WC gives the (110) surface of La₃NPBi (#11) (film thickness 7.7 Å) an E_vac − E_VBM of 3.15 eV.
PBEsol+D3 gives the (100) surface of Al₅P₂AsSb₂ (#44) (film thickness 8.2 Å) an E_vac − E_VBM of 5.15 eV.
DFT (LDA) predicts that the (110) surface of Cd₂OTe (#122) (film thickness 8.2 Å) has an E_vac − E_VBM of 5.44 eV.
MS2 gives the (100) surface of K2PtH4 (P42/mnm) (8.3 Å film) an E_vac − E_VBM of 4.65 eV.
r²SCAN+rVV10 predicts that the (11-20) surface of CaZrNi2Sb2 (R3m) (8.7 Å film) has an E_vac − E_VBM of 3.85 eV.
SCAN+rVV10 gives the (110) surface of TiRhAs (F-43m) (4.1 Å film) an E_vac − E_VBM of 4.28 eV.
DFT (PBEsol) gives the (010) surface of Mg₂ZnTe₃ (#9) (film thickness 13.4 Å) an E_vac − E_VBM of 5.68 eV.
MVS predicts that the (001) surface of Ca₂SiO₄ (#15) (film thickness 11.9 Å) has an E_vac − E_VBM of 6.87 eV.
DFT (r2SCAN) predicts that the (111) surface of C (Fd-3m) (4.1 Å film, hydrogen-capped) has an E_vac − E_VBM of 4.14 eV.
hybrid DFT (HSE06) gives the (010) surface of In₃Al₂As₄Sb (#44) (film thickness 8.5 Å) an E_vac − E_VBM of 5.09 eV.
PBEsol+SOC predicts that the (10-10) surface of Cs₂LiCrBr₆ (#164) (film thickness 6.4 Å) has an E_vac − E_VBM of 5.10 eV.
DFT (PBEsol) predicts that the (11-20) surface of Pb₂CdSeTe₂ (#156) (film thickness 4.4 Å) has an E_vac − E_VBM of 4.93 eV.
r²SCAN-L gives the (010) surface of RbGeF₂Cl (#11) (film thickness 9.0 Å) an E_vac − E_VBM of 5.96 eV.
r²SCAN+D3(BJ)-ATM predicts that Sb(Sn) (6-fold site) in a sheet of Sn₂O₃ (site fraction 1/12) (remark: doubtful) has an E_vac − E_VBM of 4.35 eV.
AM05 predicts that the (010) surface of Ga₄P₃Sb (#8) (film thickness 4.0 Å) has an E_vac − E_VBM of 5.19 eV.
HSE03 predicts that a freestanding sheet of RhPCl₂ (remark: doubtful) has an E_vac − E_VBM of 7.66 eV.